According to r2SCAN+rVV10, dicobalt hexacarbonyl tert-butylacetylene adsorbed on α-cristobalite SiO2(101) with 4.9 single silanols per nm² (non-dissociative adsorption, θ = 0.61 nm⁻²) has a Q_Bader(adsorbate), net of 0.00 e and an adsorption-induced vacuum level shift of -0.05 eV.